Computed values

| formula | symmetry | method | remark | result |
|---|---|---|---|---|
| orthorhombic Li2PdTeO6 | Pnn2, #34 | hybrid DFT (HSE06) | - | calculated direct band gap 3.18 eV; calculated band gap in the presence of spin-orbit coupling 3.19 eV; calculated spin-orbit-corrected direct band-gap energy 3.19 eV |
| orthorhombic AgC4N3 | Ima2, #46 | hybrid DFT (HSE06) | - | calculated Eg 4.67 eV |
| monoclinic Cs2CePmS4 | P2/m, #10 | r2SCAN+rVV10 | 4f levels left out | calculated direct band gap 0.55 eV |
| LiSrSbS3 | P21/c | DFT (r2SCAN) | - | dE_g/dP -51.1 meV/GPa; calculated change in band gap per unit volumetric strain 1.55 eV; calculated change in the smallest direct energy gap per unit volumetric strain 1.62 eV; incompressibility K 30.4 GPa |
| monoclinic Ag8Al2Sn | C2/m, #12 | DFT (r2SCAN) | - | ⟨ε2^inter⟩ (800–2500 nm) 31 |
| LaNbVO6 | C2 | r2SCAN+U | - | mean atomic volume 13.4 Å³/atom |
| monoclinic CuBF4 | P2_1/c, #14 | DFT (r2SCAN) | - | calculated Eg 1.71 eV |
| tetragonal Mg4WRh5 | P4/mmm, #123 | DFT (r2SCAN) | - | ε1 at 633 nm -5.9; imaginary part of the relative permittivity at 633 nm 16 |